compound; system; method; remark; result
gas-phase oxygen transfer Rh(C2H4)2(acac) + N2O → RhO(C2H4)2(acac) + N2; acac: acetylacetonate; ωB97X-D3(BJ); -; "distance between the newly bonded Rh and O atoms in the first product 1.72 Å; Rh–O Mayer bond order in the first product (new bond) 1.67; Hirshfeld charge q(Rh) in the first product 0.54 e"
amorphous Si3N4 surface terminated with 4.3 NH2 and 4.3 NH per nm²; "etch step (*N)Si(OH)3 + H2O(g) → *NH + Si(OH)4(g) (H2O breaking the last Si-N back bond, with a neighbouring group of the surface as the proton's relay; once the site has reacted with 2 H2O), at the Si that starts bonded to O at 1.63, O at 1.64, O at 1.64 and N at 1.71 Å, whose 1.71 Å bond breaks, 1.16 nm² cell"; RPBE//r²SCAN+rVV10; "r2SCAN+rVV10 missed its lab check on barriers; a lower path may exist; its edge-sharing tetrahedra may be unusually reactive; one patch of a glass that a learned potential made; one site of one small amorphous model; the surface is metastable, as it has a lower form"; "activation energy from the adsorbed state 3.87 eV; TS energy relative to isolated reactants 3.73 eV; backward barrier from the surface-bound products 3.95 eV"